First-principles data

Q: What does rev-vdW-DF2 give for Hf2VSe4Te2 [C2/m] (at 3 GPa)?
A: The net magnetization is 0.16 μB/atom.

Task: estimate the PBEsol result for AuFe [#166] (spins alternating (0001) planes).
Answer: net magnetization 0.00 μB/atom

Q: What does PBEsol give for FeNiCu2 [I-4m2] (on the lattice of FePtCu2)?
A: The net magnetization is 0.90 μB/atom.

Q: What does r2SCAN give for Co6UGe6 [#191] (+1.6% uniaxial strain along [11-20])?
A: The net magnetization is 0.56 μB/atom.

Task: estimate the vdW-DF2 result for CoPt4CrP [#123].
Answer: net magnetization 0.57 μB/atom

Task: estimate the PBEsol+SOC result for Cu4Ti3 [#139] (+1.2% biaxial strain in the (001) plane).
Answer: net magnetization 0.05 μB/atom

Task: estimate the EV93 result for Co5CuGe3 [#193].
Answer: net magnetization 0.30 μB/atom

Q: What does r2SCAN give for Pt6Eu2Si [#12]?
A: The net magnetization is 1.49 μB/atom.